With r2SCAN meta-GGA, we obtain for tetragonal Be2 Lu2 O7 Si1 (P$\bar{4}$2$_{1}$m) a ρ of 6.92 g/cm³, an E$_{compound}$ − E$_{competing}$ phases of -2 meV atom⁻¹ and a cohesive energy (E$_{coh}$) of 6.81 eV atom⁻¹.
With r2SCAN+rVV10, we obtain for RbNaIn2Te4 (P4/mcc) a ρ of 5.30 g/cm³, an E$_{compound}$ − E$_{competing}$ phases of 3 meV atom⁻¹ and a cohesive energy (E$_{coh}$) of 2.97 eV atom⁻¹.
With r2SCAN meta-GGA, we obtain for Nb8AsS (P4mm) a ρ of 7.91 g/cm³, an E$_{compound}$ − E$_{competing}$ phases of 84 meV atom⁻¹, a cohesive energy (E$_{coh}$) of 6.09 eV atom⁻¹ and a density of states at the Fermi level of 0.87 per eV per atom.
Calculations on triclinic As2 Ge1 O7 (P1) with r2SCAN+rVV10 yield a ρ of 4.39 g/cm³, an E$_{compound}$ − E$_{competing}$ phases of 30 meV atom⁻¹ and a cohesive energy (E$_{coh}$) of 4.44 eV atom⁻¹.
With r2SCAN meta-GGA, we obtain for orthorhombic Mn1 Ni1 Sn1 (Cmcm) a ρ of 8.36 g/cm³, an E$_{compound}$ − E$_{competing}$ phases of 24 meV atom⁻¹, a cohesive energy (E$_{coh}$) of 3.87 eV atom⁻¹ and a density of states at the Fermi level of 0.27 per eV per atom.
With r2SCAN meta-GGA, we obtain for tetragonal Al5 As2 Cs2 Ru12 Zr9 (P$\bar{4}$m2) a ρ of 7.44 g/cm³, an E$_{compound}$ − E$_{competing}$ phases of 57 meV atom⁻¹, a cohesive energy (E$_{coh}$) of 5.78 eV atom⁻¹ and a density of states at the Fermi level of 0.66 per eV per atom.
Calculations on orthorhombic Ir1 La4 Ni3 (Pmm2) with r2SCAN meta-GGA yield a ρ of 8.31 g/cm³, an E$_{compound}$ − E$_{competing}$ phases of 22 meV atom⁻¹, a cohesive energy (E$_{coh}$) of 5.01 eV atom⁻¹ and a density of states at the Fermi level of 0.71 per eV per atom.
With r2SCAN meta-GGA, we obtain for trigonal Mo3 Ta2 W4 (P3m1) a ρ of 15.81 g/cm³, an E$_{compound}$ − E$_{competing}$ phases of 3 meV atom⁻¹, a cohesive energy (E$_{coh}$) of 7.30 eV atom⁻¹ and a density of states at the Fermi level of 0.39 per eV per atom.
With r2SCAN meta-GGA, we obtain for monoclinic Ca3 Hf4 La1 O12 (Pm) a ρ of 7.45 g/cm³, an E$_{compound}$ − E$_{competing}$ phases of 55 meV atom⁻¹, a cohesive energy (E$_{coh}$) of 7.10 eV atom⁻¹ and a density of states at the Fermi level of 0.21 per eV per atom.
Calculations on SrAl2C2 (P-3m1) with r2SCAN meta-GGA yield a ρ of 3.89 g/cm³, an E$_{compound}$ − E$_{competing}$ phases of -4 meV atom⁻¹ and a cohesive energy (E$_{coh}$) of 5.07 eV atom⁻¹.
Calculations on monoclinic Ag15 Ir15 Pt2 S32 (P2/m) with r2SCAN meta-GGA yield a ρ of 7.86 g/cm³, an E$_{compound}$ − E$_{competing}$ phases of 17 meV atom⁻¹ and a cohesive energy (E$_{coh}$) of 4.38 eV atom⁻¹.
With r2SCAN meta-GGA, we obtain for triclinic Cs1 Ga1 H3 (P$\bar{1}$) a ρ of 3.44 g/cm³, an E$_{compound}$ − E$_{competing}$ phases of 3 meV atom⁻¹ and a cohesive energy (E$_{coh}$) of 2.40 eV atom⁻¹.